Computed values

Crystal  Space group  System  Theory  Result  lab value
CuPt  P4/mmm, tetragonal  -  GGA-PBE  Drude plasma energy (mean over directions) 6.539 eV; Drude plasma energy (in the basal plane) 6.797 eV; Drude plasma energy (along c) 5.989 eV; resistivity times mean free path, ρλ (mean over directions) 6.964 10⁻¹⁶ Ω m²; resistivity times mean free path, ρλ (in the basal plane) 6.177 10⁻¹⁶ Ω m²; resistivity times mean free path, ρλ (along c) 9.346 10⁻¹⁶ Ω m²  -
C15 ScAl2  Fd-3m, cubic  Ti_{Sc}, sublattice concentration 1/8  r²SCAN  substitution energy 0.58 eV  -
SnSi2CGe2  Cm  (010) surface, 3.7 Å film  GGA-PBE  electron affinity 4.06 eV  -
ordered Ta0.5Nb0.5C  R-3m, rhombohedral  (11-20) surface plane, slab thickness = 6.3 Å  LDA  mean distance to the nearest neighbour 2.102 Å; distance between the film's outermost nuclei 4.658 Å; shortest distance between two atoms 2.050 Å  -
Co3Ag  I4/mmm, tetragonal  -  MACE-MPA-0 (machine-learned potential)  bulk modulus 166 GPa  -
Cu2O  Pn-3m  -  r²SCAN  lattice constant a 4.258 Å; density 6.157 g/cm³; mean distance to the nearest neighbour 1.844 Å; shortest distance between two atoms 1.844 Å  a = 4.26 Å (cubic), density = 6.1 g/cm³ (cuprite, specific gravity)
KAgSb2S4  C2  (100) surface, 6.8 Å film  PBE+D3  electron affinity 3.12 eV  -
AlPO4 (aluminium orthophosphate)  I-4, tetragonal  V_{Al}^0, 30-atom supercell at -1% (001) epitaxial strain  HSE03  computed widest gap near the Fermi level 4.524 eV; computed gap between filled and empty levels 0.469 eV; net spin moment of the cell 3 μB; largest spin moment on one atom 0.468 μB  undoped AlPO4 (phase not stated): optical gap = 8.1 eV
Cd4TeSSe2  Cm  -  Stillinger-Weber (force field)  transverse speed of sound in a polycrystal 2.278 km/s; elastic Debye temperature 247.1 K  -
SnSeS  P1, triclinic  2D form, 2L  PBE+D3(BJ)  cleavage energy 0.35 J/m²  -
SnS2 (stannic sulfide)  -  S_{Sn}^0 in a sheet, cell size N_atoms = 36  PBE+D3  ionization potential 6.94 eV  -
LaCu2Sn2  P4/nmm, tetragonal  (100) surface plane, slab thickness = 9.0 Å  GGA-PBE  density of states within about 0.2 eV of the Fermi level 0.560 states/eV per atom  -